Relaxed structures from a DFT study of the aqueous equilibrium [Ce(H2O)8]³⁺ + SO3²⁻ ⇌ [Ce(SO3)(H2O)7]⁺ + H2O; ligand, in any protonation state: sulfite

They can include metastable forms and fragments. Learned potentials proposed many of the starting structures.

A dissolved species (1 Ce, 16 H, 11 O and 1 S atoms, charge +1, doublet), relaxed in B3LYP-D4 in a continuum of water:
29
pbc="F F F"
Ce 0.278 0.238 0.118
O -1.778 -2.509 -1.84
S -1.091 -3.073 -0.595
O -1.995 -2.683 0.601
O 0.159 -2.153 -0.4
O 0.188 1.785 2.208
O 2.04 2.112 -0.28
O -0.877 2.488 -0.636
O -0.858 -0.017 -2.235
O 2.139 -0.676 -1.533
O -2.289 -0.029 0.396
O 2.423 -0.422 1.457
O -0.333 -1.2 2.249
H 0.369 2.724 2.041
H -0.65 1.77 2.698
H 2.866 1.845 -0.714
H 1.683 2.831 -0.825
H -1.419 2.278 -1.414
H -1.5 2.846 0.016
H -1.23 -0.945 -2.188
H -0.204 -0.039 -2.95
H 2.117 -0.303 -2.429
H 1.703 -1.547 -1.601
H -2.393 -1.02 0.458
H -2.785 0.241 -0.391
H 3.072 -0.872 0.894
H 2.172 -1.075 2.13
H -0.948 -1.862 1.845
H -0.858 -0.735 2.919

A dissolved species (1 Ce, 14 H, 10 O and 1 S atoms, charge +1, doublet), relaxed in B3LYP-D4 in a continuum of water:
26
pbc="F F F"
Ce -0.122 0.089 -0.069
O -1.355 -1.982 -0.579
S -0.629 -3.061 0.294
O 0.387 -3.712 -0.634
O 0.203 -2.121 1.224
O 2.023 0.17 1.405
O -1.04 -0.025 2.426
O 1.477 -1.392 -1.517
O -0.295 2.509 0.953
O -0.787 0.49 -2.553
O -2.604 0.897 -0.205
O 1.647 1.688 -1.164
H 1.592 1.727 -2.132
H -0.33 -0.104 -3.169
H 2.411 -1.301 -1.274
H -0.376 2.517 1.92
H -3.242 0.17 -0.119
H -0.799 -0.974 2.462
H 2.115 0.937 1.992
H -2.005 0.003 2.511
H 2.571 1.462 -0.97
H -2.86 1.541 0.473
H 2.031 -0.606 1.989
H 0.492 3.043 0.757
H -1.733 0.364 -2.731
H 1.228 -2.329 -1.292

A dissolved species (1 Ce, 12 H, 9 O and 1 S atoms, charge +1, doublet), relaxed in B3LYP-D4 in a continuum of water:
23
pbc="F F F"
Ce 0.024 0.045 0.013
O -1.454 0.559 -1.852
S -2.864 0.411 -1.176
O -2.431 -0.272 0.164
O -3.276 1.824 -0.796
O 2.332 -0.761 0.943
O 1.703 1.866 -0.725
O 1.218 -0.983 -2.057
O -0.971 2.401 0.559
O -0.339 -0.044 2.579
O -0.239 -2.5 0.347
H -1.117 2.546 1.507
H 0.208 -3.054 -0.313
H 3.128 -0.461 0.476
H -1.276 -0.109 2.827
H 2.19 1.69 -1.546
H 1.756 -1.776 -1.904
H -1.876 2.376 0.148
H 0.1 -0.771 3.05
H 2.442 -1.72 1.045
H -1.166 -2.787 0.338
H 0.612 -1.219 -2.778
H 1.298 2.739 -0.846

A dissolved species (1 Ce, 10 H, 8 O and 1 S atoms, charge +1, doublet), relaxed in B3LYP-D4 in a continuum of water:
20
pbc="F F F"
Ce 0.122 0.263 -0.125
O -1.638 1.895 -0.098
S -2.869 1.029 -0.57
O -2.098 -0.249 -1.042
O -3.58 0.631 0.709
O 0.395 -2.275 -0.338
O 0.762 0.084 -2.585
O 1.853 -0.155 1.758
O 1.886 2.124 -0.386
O -1.307 -0.26 1.963
H 0.215 -2.79 0.466
H 1.696 2.817 -1.039
H 1.667 -0.164 -2.835
H 2.717 -0.518 1.503
H -1.331 -1.194 2.221
H 2.149 2.595 0.421
H -2.235 -0.027 1.694
H 0.179 -0.408 -3.185
H -0.137 -2.694 -1.033
H 1.555 -0.703 2.502

A dissolved species (1 Ce, 14 H, 10 O and 1 S atoms, charge +1, doublet), relaxed in B3LYP-D4 in a continuum of water:
26
pbc="F F F"
Ce -0.142 0.119 0.109
O 1.94 -2.792 -1.556
S 0.581 -2.615 -2.245
O -0.289 -1.857 -1.174
O 0.788 -1.569 -3.348
O -2.63 -0.564 0.314
O -1.403 2.332 -0.486
O 0.177 -1.622 2.006
O 2.298 -0.658 -0.062
O -1.122 1.15 2.329
O 0.549 0.808 -2.251
O 1.457 1.973 1.007
H -2.906 -1.231 -0.335
H -3.283 0.15 0.241
H -1.753 2.379 -1.389
H -2.146 2.569 0.091
H 0.423 -2.505 1.687
H -0.588 -1.763 2.586
H 2.268 -1.507 -0.605
H 2.685 -0.897 0.793
H -0.488 1.243 3.058
H -1.87 0.66 2.705
H 0.705 -0.056 -2.75
H 1.377 1.309 -2.309
H 2.291 2.078 0.522
H 1.08 2.866 1.063

A dissolved species (1 Ce, 10 H, 8 O and 1 S atoms, charge +1, doublet), relaxed in B3LYP-D4 in a continuum of water:
20
pbc="F F F"
Ce 0.191 0.072 -0.034
O 0.74 1.761 -1.648
S 1.253 0.894 -2.866
O 0.255 1.074 -3.97
O 0.997 -0.531 -2.246
O -0.953 2.149 0.965
O 2.459 0.327 1.113
O -2.219 -0.257 -0.843
O 0.342 -2.503 0.004
O -0.532 -0.671 2.365
H -1.783 2.014 1.451
H -1.134 2.869 0.339
H 3.268 0.254 0.58
H 2.628 -0.192 1.916
H -2.697 0.561 -1.055
H -2.32 -0.821 -1.627
H 0.877 -2.909 -0.697
H 0.63 -2.927 0.829
H -1.335 -1.214 2.421
H -0.669 0.049 3.002

A dissolved species with 12 outer waters (1 Ce, 40 H, 23 O and 1 S atoms, charge +1, doublet), relaxed in B3LYP-D4 in a continuum of water:
65
pbc="F F F"
Ce -0.309 0.372 -0.265
O -3.371 -1.776 -1.973
S -3.193 -2.174 -0.499
O -4.074 -1.2 0.303
O -1.732 -1.732 -0.157
O -0.476 1.065 2.28
O 0.802 1.538 -2.367
O -0.546 2.985 -0.247
O -1.734 0.277 -2.455
O 1.182 -1.227 -1.723
O -2.731 1.089 0.321
O 2.062 1.277 0.466
O 0.79 -1.509 1.301
H 0.362 1.418 2.656
H -0.692 0.253 2.799
H 1.777 1.664 -2.299
H 0.439 2.426 -2.496
H -1.25 3.132 -0.919
H -0.936 3.298 0.602
H -2.413 -0.446 -2.334
H -1.15 -0.041 -3.18
H 0.888 -1.124 -2.659
H 0.938 -2.152 -1.49
H -3.334 0.296 0.299
H -3.054 1.707 -0.357
H 2.569 1.651 -0.288
H 2.623 0.525 0.782
H 0.756 -2.363 0.841
H 0.181 -1.602 2.073
O -1.536 -3.262 -3.488
H -2.247 -2.772 -3.01
H -0.957 -3.582 -2.765
O -0.026 -3.588 -1.063
H 0.108 -4.357 -0.49
H -0.706 -3.009 -0.621
O -3.658 -1.504 2.967
H -3.847 -1.422 1.995
H -4.091 -2.326 3.243
O 1.945 2.225 2.985
H 2.087 2.118 2.013
H 1.935 3.179 3.155
O 3.478 1.692 -1.863
H 4.203 2.237 -2.2
H 3.82 0.765 -1.766
O 3.972 0.522 3.792
H 3.259 1.185 3.633
H 3.719 0.069 4.611
O 3.464 -0.866 1.461
H 2.563 -1.242 1.576
H 3.703 -0.467 2.332
O 3.921 -0.935 -1.355
H 3.955 -0.931 -0.377
H 2.968 -1.105 -1.545
O -0.999 -1.381 3.357
H -1.982 -1.497 3.238
H -0.807 -1.588 4.283
O -2.635 2.801 -2.046
H -2.358 1.927 -2.413
H -2.994 3.313 -2.785
O -0.057 -1.1 -4.166
H 0.246 -1.041 -5.084
H -0.578 -1.942 -4.082
O -1.688 3.531 2.223
H -1.376 2.619 2.426
H -1.182 4.108 2.814

A dissolved species with 12 outer waters (1 Ce, 40 H, 23 O and 1 S atoms, charge +1, doublet), relaxed in B3LYP-D4 in a continuum of water:
65
pbc="F F F"
Ce 0.682 0.531 0.224
O -0.799 -2.871 -1.368
S -0.197 -3.098 0.037
O -1.286 -2.656 1.035
O 0.875 -1.982 0.154
O 0.255 2.348 2.073
O 2.138 2.63 -0.315
O -0.631 2.423 -0.962
O -0.166 -0.337 -2.128
O 2.846 -0.347 -1.256
O -1.832 -0.053 0.433
O 2.908 0.458 1.644
O 0.18 -0.659 2.528
H 1.111 2.6 2.5
H -0.288 1.977 2.809
H 3.097 2.439 -0.411
H 1.858 3.048 -1.143
H -1.203 2.206 -1.729
H -1.14 3.029 -0.379
H -0.493 -1.251 -1.914
H 0.572 -0.492 -2.762
H 2.624 -0.599 -2.184
H 3.007 -1.194 -0.81
H -1.816 -1.008 0.695
H -2.477 0.001 -0.324
H 3.658 0.759 1.088
H 3.065 -0.509 1.802
H -0.33 -1.452 2.265
H -0.414 -0.139 3.111
O 0.791 -3.563 -3.487
H 1.366 -4.298 -3.225
H 0.218 -3.386 -2.697
O 2.662 2.611 3.327
H 3.285 3.277 2.999
H 2.891 1.785 2.839
O -3.281 1.703 2.055
H -2.923 2.558 1.737
H -2.83 1.039 1.484
O 1.943 -1.134 -3.693
H 1.609 -2.07 -3.719
H 2.142 -0.872 -4.604
O -1.758 3.88 1.078
H -1.764 4.845 1.17
H -0.948 3.558 1.541
O -3.92 -3.339 0.859
H -2.949 -3.177 0.964
H -4.049 -4.272 1.086
O -1.399 1.134 3.9
H -1.545 1.41 4.816
H -2.217 1.365 3.385
O -3.507 -2.708 -1.836
H -2.529 -2.78 -1.725
H -3.837 -2.994 -0.955
O 3.09 -2.25 1.697
H 2.252 -2.278 1.168
H 2.873 -2.67 2.543
O 4.611 1.446 -0.329
H 5.546 1.523 -0.569
H 4.218 0.733 -0.886
O -3.723 0.009 -1.489
H -3.278 0.47 -2.231
H -3.7 -0.953 -1.717
O -1.976 1.353 -3.154
H -1.295 0.658 -2.957
H -1.872 1.588 -4.087

A dissolved species with 12 outer waters (1 Ce, 36 H, 21 O and 1 S atoms, charge +1, doublet), relaxed in B3LYP-D4 in a continuum of water:
59
pbc="F F F"
Ce 0.669 0.481 0.361
O -0.975 0.382 -1.615
S -2.225 -0.352 -1.006
O -1.683 -0.566 0.446
O -3.318 0.685 -0.89
O 2.864 0.923 1.633
O 2.053 2.195 -0.962
O 2.273 -0.844 -1.228
O -0.489 2.755 0.525
O 0.162 0.875 2.832
O 0.994 -1.904 1.436
H -1.409 2.695 0.891
H 1.407 -2.537 0.803
H 3.63 0.779 1.038
H -0.784 0.65 3.029
H 2.985 1.899 -0.978
H 2.312 -1.804 -1.003
H -0.632 3.06 -0.4
H 0.723 0.295 3.383
H 2.939 0.296 2.384
H 0.129 -2.317 1.669
H 1.841 -0.816 -2.116
H 1.828 2.444 -1.893
O -1.558 -2.859 1.825
H -1.76 -2.102 1.216
H -1.758 -3.666 1.328
O -2.925 -2.173 4.119
H -2.357 -2.336 4.887
H -2.432 -2.548 3.351
O 4.425 0.697 -0.627
H 5.307 0.54 -0.994
H 3.832 -0.004 -0.987
O 0.183 -3.55 -2.598
H -0.739 -3.627 -2.308
H 0.265 -2.631 -2.947
O -1.057 3.025 -2.201
H -2.002 3.225 -2.379
H -1.062 2.046 -2.049
O -2.486 0.303 2.919
H -2.342 -0.046 2.009
H -2.715 -0.49 3.456
O 1.309 2.918 -3.494
H 1.668 3.782 -3.749
H 0.386 3.098 -3.189
O 0.573 -0.921 -3.367
H 0.585 -0.549 -4.261
H -0.083 -0.391 -2.842
O 2.236 -0.88 3.626
H 1.87 -1.477 2.931
H 2.626 -1.446 4.308
O 1.975 -3.472 -0.574
H 1.314 -3.629 -1.3
H 2.647 -4.166 -0.643
O -3.832 2.965 -2.367
H -4.203 2.742 -3.234
H -3.707 2.1 -1.911
O -3.12 2.487 1.225
H -3.11 1.903 2.008
H -3.247 1.861 0.472
